Calculated properties

[DFT-r2SCAN] cubic Y-Pt-In compound YPt4In (F-43m): field gradient Vzz (Pt) = -31.0 ×10²¹ V/m², field gradient's asymmetry (Pt) = 0.00
[DFT-r2SCAN] tetragonal Zr-Ir-Cu compound ZrIrCu2 (I4/mmm): field gradient Vzz (Ir) = -30.6 ×10²¹ V/m², field gradient's asymmetry (Ir) = 0.00
[DFT-r2SCAN] rhombohedral LaMg2Au2Ge2 (lanthanum magnesium gold germanide) (R-3m): field gradient Vzz (Au) = 12.4 ×10²¹ V/m², field gradient's asymmetry (Au) = 0.00, quadrupole coupling size (Au) = 164 MHz, highest NQR line (Au) = 82.0 MHz
[DFT-r2SCAN] tetragonal Pd-Pt-Cu compound PdPt2Cu9 (P4/mmm): field gradient Vzz (Pt) = -0.23 ×10²¹ V/m², field gradient's asymmetry (Pt) = 0.00
[DFT-r2SCAN] tetragonal Sr-Pd-Pt-Ga compound SrPdPtGa2 (P4/nmm): field gradient Vzz (Pt) = 17.0 ×10²¹ V/m², field gradient's asymmetry (Pt) = 0.00
[DFT-r2SCAN] rhombohedral La-Co-Ir-Au compound La6CoIr2Au (R3): field gradient Vzz (Au) = -9.96 ×10²¹ V/m², field gradient's asymmetry (Au) = 0.00
[DFT-r2SCAN] hexagonal Y-Ir-Cu-Al compound Y3IrCu2Al3 (P-62m): field gradient Vzz (Ir) = -16.4 ×10²¹ V/m², field gradient's asymmetry (Ir) = 0.00, quadrupole coupling size (Ir) = 323 MHz, highest NQR line (Ir) = 162 MHz
[DFT-r2SCAN] tetragonal Hf-Rh-Pt compound HfRhPt6 (P4/mmm): field gradient Vzz (Hf) = -4.13 ×10²¹ V/m², quadrupole coupling size (Hf) = 337 MHz, highest NQR line (Hf) = 72.2 MHz
[r²SCAN+rVV10] monoclinic Ba-Pt-Bi compound BaPtBi (C2/m): field gradient Vzz (Pt) = 29.5 ×10²¹ V/m², field gradient's asymmetry (Pt) = 0.69
[DFT-r2SCAN] tetragonal Ca2Ni4IrSb3 (calcium nickel iridium antimonide) (P-4m2): field gradient Vzz (Ir) = 2.68 ×10²¹ V/m², field gradient's asymmetry (Ir) = 0.00
[DFT-r2SCAN] orthorhombic Y-Pd-Au compound YPdAu2 (Fmmm): field gradient Vzz (Au) = -7.96 ×10²¹ V/m², field gradient's asymmetry (Au) = 0.40, quadrupole coupling size (Au) = 105 MHz, highest NQR line (Au) = 54.0 MHz
[DFT-r2SCAN] orthorhombic In2IrPt2SnY3 (Amm2): field gradient Vzz (Ir) = 17.9 ×10²¹ V/m², field gradient's asymmetry (Ir) = 0.03, quadrupole coupling size (Ir) = 354 MHz, highest NQR line (Ir) = 177 MHz, field gradient Vzz (Pt) = 39.3 ×10²¹ V/m², field gradient's asymmetry (Pt) = 0.14
[DFT-r2SCAN] orthorhombic Pt-Au-Zn compound PtAuZn2 (Cmmm): field gradient Vzz (Pt) = 10.2 ×10²¹ V/m², field gradient's asymmetry (Pt) = 0.47, field gradient Vzz (Au) = -17.4 ×10²¹ V/m², field gradient's asymmetry (Au) = 0.52, quadrupole coupling size (Au) = 230 MHz, highest NQR line (Au) = 120 MHz
[DFT-r2SCAN] V5Ni4Pt (P4/mmm): field gradient Vzz (Pt) = 7.44 ×10²¹ V/m², field gradient's asymmetry (Pt) = 0.00
[DFT-r2SCAN] monoclinic Nb-Rh-Pt compound NbRh6Pt2 (C2/m): field gradient Vzz (Pt) = -3.33 ×10²¹ V/m², field gradient's asymmetry (Pt) = 0.12
[DFT-r2SCAN] ErAu (Cmcm): field gradient Vzz (Au) = 21.8 ×10²¹ V/m², field gradient's asymmetry (Au) = 0.11, quadrupole coupling size (Au) = 289 MHz, highest NQR line (Au) = 145 MHz
[r²SCAN+rVV10] monoclinic AuRhTe4 (gold rhodium telluride) (C2/m): field gradient Vzz (Au) = -24.4 ×10²¹ V/m², field gradient's asymmetry (Au) = 0.06, quadrupole coupling size (Au) = 323 MHz, highest NQR line (Au) = 162 MHz
[DFT-r2SCAN] Pt3Tl2 (P63/mmc): field gradient Vzz (Pt) = -13.4 ×10²¹ V/m², field gradient's asymmetry (Pt) = 0.67
[DFT-r2SCAN] hexagonal Sr-Au-Ga compound SrAuGa (P-6m2): field gradient Vzz (Au) = 37.9 ×10²¹ V/m², field gradient's asymmetry (Au) = 0.00
[DFT-r2SCAN] orthorhombic Fe-Rh-Ir compound Fe4Rh3Ir (Pmmm): field gradient Vzz (Ir) = -1.04 ×10²¹ V/m², field gradient's asymmetry (Ir) = 0.95, quadrupole coupling size (Ir) = 20.6 MHz, highest NQR line (Ir) = 11.7 MHz
[DFT-r2SCAN] hexagonal Ca2AuZn2P3 (calcium gold zinc phosphide) (P6_3/mmc): field gradient Vzz (Au) = 59.5 ×10²¹ V/m², field gradient's asymmetry (Au) = 0.00
[r²SCAN+U] monoclinic CoO8P2Pb (C2/m): field gradient Vzz (Pb) = -13.2 ×10²¹ V/m², field gradient's asymmetry (Pb) = 0.98, field gradient Vzz (Co) = 9.01 ×10²¹ V/m², field gradient's asymmetry (Co) = 0.76, quadrupole coupling size (Co) = 91.5 MHz, highest NQR line (Co) = 18.4 MHz
[DFT-r2SCAN] tetragonal K3AuO2 (potassium gold oxide) (P4_2/mnm): field gradient Vzz (Au) = -59.5 ×10²¹ V/m², field gradient's asymmetry (Au) = 0.03, quadrupole coupling size (Au) = 787 MHz, highest NQR line (Au) = 393 MHz
[DFT-r2SCAN] tetragonal SrCoIrAs2 (strontium cobalt iridium arsenide) (I-4m2): field gradient Vzz (Co) = 0.78 ×10²¹ V/m²